## monoclinic LiCu₂BP₂O₈(OH)₂ in #15
r²SCAN results
electron effective mass m*: 9.20 m0

## monoclinic germanium(IV) sulfate in #12
r2SCAN+rVV10 shifted to the HSE06 gap results
long-wavelength refractive index: 1.66
high-frequency dielectric constant: 2.75
optical constant n at 589 nm: 1.67
long-wavelength refractive-index anisotropy: 0.138
optical anisotropy Δn (589 nm): 0.144
Abbe number: 67

## rhombohedral VMo₇ in #166
r²SCAN results
intensity reflection coefficient at 450 nm: 58 %
intensity reflection coefficient at 550 nm: 58 %
intensity reflection coefficient at 633 nm: 60 %
intensity reflection coefficient at 650 nm: 61 %

## tetragonal NiRh₃Al₄ in #123
r²SCAN results
g(EF): 0.38 per eV per atom